KInS2 (space group R-3m), -0.75% biaxial strain in the (0001) plane; HSE06@PBE; calculated minimum vertical band gap: 3.162 eV
InGa2AlO6 (space group R3), -0.5% biaxial strain in the (0001) plane; PW91 (remark: doubtful); directionally averaged hole effective mass (harmonic mean): 1.610 m_e
Pb2HfZrO6 (space group R3m); HSE06@PBE (remark: doubtful: the step to a band edge, which was taken from another method's bands, may not hold here); calculated electronic band gap: 4.50 eV
Pb2SeTe (space group R-3m); PBE; density ρ: 7.904 g cm⁻³; average distance from each atom to its closest neighbor: 3.162 Å; lattice parameter a: 4.517 Å; c-axis length: 22.14 Å; mean Pb-site bond distance (CN = 6): 3.196 Å
SrGa2 (space group P6/mmm), -0.8% uniaxial strain along [1-100]; PET-OMAD-S (machine-learned potential); lowest q = 0 optical phonon frequency ν$_{opt}$ (minus sign if imaginary): 80.96 cm⁻¹
Hf$_2$Mo$_2$S$_3$Te$_5$ (space group Pm, #6); LDA; calculated electronic band gap: 0.00 eV
BiTaO4 (space group I41/a); PBEsol; energy relative to the Cmmm phase: -105.1 meV per atom
CdMgTe$_2$ (space group P3m1, #156); PBE; formation energy: -0.67 eV atom⁻¹